DFT results

formula & space group & functional & result \\
\hline
Rh3Zn7 & C2/m & r²SCAN & Fermi-level density of states 0.26 per eV per atom \\
BaAgAuSb2 & P4/nmm & r²SCAN+rVV10 & bandgap calculated with spin–orbit coupling (SOC) 0.00 eV \\
Ba$_8$AuAs$_5$ & I$\bar{4}$ & r²SCAN+rVV10 & total magnetic moment per atom 0.0 Bohr magnetons per atom \\
AlSnO(BO$_3$) & Pnma & r²SCAN & d$_{NN}$(B–O) 1.37 Å; d$_{NN}$(Al–O) 1.84 Å; d$_{NN}$(Sn–O) 2.17 Å \\